Computed values

According to r2SCAN with the RPA's correction, a neutral v_O center in TaSbO₅ (Cc) has an energy of a vacancy of O with the RPA's correction of 2.89 eV.

At the r2SCAN with the RPA's correction level, a neutral v_O center in Sr₂DySbO₆ (P2₁/c) shows an energy of a vacancy of O with the RPA's correction of 4.92 eV.

According to r2SCAN with the RPA's correction, a neutral O vacancy in La4Ti3O12 (R-3) has an energy of a vacancy of O with the RPA's correction of 6.27 eV.

According to r2SCAN with the RPA's correction, a neutral v_O center in CsNbTeO₆ (Ima2) has an energy of a vacancy of O with the RPA's correction of 2.48 eV.

At the r2SCAN with the RPA's correction level, a neutral v_O center in Pb₂HfO₆ (P4₂/mnm) shows an energy of a vacancy of O with the RPA's correction of 3.14 eV.

At the r2SCAN with the RPA's correction level, a neutral v_O center in CsTaTeO₆ (Imma) shows an energy of a vacancy of O with the RPA's correction of 2.66 eV.